Simulation summary

* alpha-quartz SiO2 (P3221), Ge on Si's site next to N on O's site, charge 0, spin 1/2, about C1 symmetry, nucleus: O with 1 Si at 1.62 Å and 1 Ge at 1.73 Å, 2.85 Å from the atom with the most spin: PBEsol on HSE06 geometries isotropic ¹⁷O HFCC -0.30 MHz, ¹⁷O anisotropic HFCC A$_{aniso}$ (A∥ = A$_{iso}$ + 2A_aniso) -3.52 MHz, oxygen-17 quadrupole coupling constant (QCC) -6.18 MHz, N↑ − N↓ in the atom's Voronoi cell 0.018 electrons
* InGaZnO$_{4}$ in the amorphous phase, In atom (bonded to 6 O at 2.09 to 2.37 Å), defect-free quenched configuration #4: LAK on r²SCAN geometries (remark: such values missed their lab check, which had only other elements; a learned potential made the glass) ¹¹⁵In C_Q 228 MHz